{"formula": "ZnIn₃PTe₄", "sg": "No. 1", "xc": "PET-MAD-S 1.6 (machine-learned potential)", "cell volume per atom [Å³ per atom]": 32}